DFT results

Formula  Symmetry  Case  Functional  Electron affinity [eV]
BaI4  P-1  (100) surface, 11.5 Å film  r²SCAN  4.51
Na2PtS2  Immm  (010) slab, 13.2 Å thick layer  HSE  3.85
CsTl2NbTe4  I-42m  (001) slab, 18.0 Å thick layer  HSE  3.39
Hf3Ti2S10  C2/m  sheet, 2 layers  r²SCAN  5.69
HgPtCl6  C2/m  freestanding sheet, 3L  vdW-DF2  5.63
KRhSe2  P-3m1  (10-10) slab, 13.2 Å thick layer  LAK  3.07
SrAgTaS4  P2_1/m  (100) slab, 11.8 Å thick layer  HISS+SOC  3.78
PbCdOCl2  P2_1/c  (001) slab, 8.9 Å thick layer  HSEsol  3.87
CaTl2Br4  C2/m  (100) slab, 18.3 Å thick layer  r2SCAN-L  2.54
MgCu2Se2  R-3m  (11-20) slab, 15.7 Å thick layer  r2SCAN+D3(BJ)-ATM  4.05
clinopyroxene CaZnGe2O6  -  (001) slab, 7.9 Å thick layer  EV93  2.98
BaRhBiO6  P312  (11-20) slab, 10.8 Å thick layer  HSE  5.34
ScBiS3  P2_1/m  (100) slab, 6.1 Å thick layer  r²SCAN  4.29
KTe  P6_3/mmc  (11-20) slab, 5.6 Å thick layer  N12  1.95
ScOBr  -  freestanding sheet  GGA-PBEsol  3.98
PbSn2Te3  Immm  (100) slab, 11.2 Å thick layer  HSE  4.20